First-principles data

Formula, System, Functional, Remark, Ground-state q_Bader(Ta) [e], q_Bader(Ta) with the core hole (hole charge included) [e], CLS_max − CLS_min for Ta 4f7/2 over like atoms (initial state) [eV]
"bare cubic TaN(100), distorted", "surface Ta atom (bonded to 5 N, and to Cl of the adsorbate; 0.6 Å below the adsorbate-free surface's top heavy atom; one of 4 alike) beside reacted SiCl4 (split into Si (on N) and 4 × Cl (on Ta)), coverage 0.65 per nm²", r²SCAN on r²SCAN+rVV10 geometries, "the thin slab distorts; the surface is metastable, as it has a lower form; other products may be lower", 1.84, 1.32, 0.09